Simulation summary

r2SCAN+rVV10 gives a Mo dopant on an Al site in AlSb a distance from the Mo atom to its nearest neighbour, Sb (charge +1) of 2.69 Å, a displacement of the Mo atom from the lattice site (charge +1) of 0.12 Å, a distance from the Mo atom to its nearest neighbour, Sb (charge 0) of 2.70 Å, a displacement of the Mo atom from the lattice site (charge 0) of 0.07 Å, a distance from the Mo atom to its nearest neighbour, Al (charge -2) of 2.64 Å and a displacement of the Mo atom from the lattice site (charge -2) of 2.54 Å.